Simulation summary

Crystal, Method, Remark, Defect segregation energy with respect to bulk IrAl (negative = bound) [eV]
diffusion of the substitutional Zr–V_Al complex along the [1-10]-axis Σ3 (111) symmetric tilt grain boundary of IrAl (CsCl type), RPBE, not checked against measurements, -0.47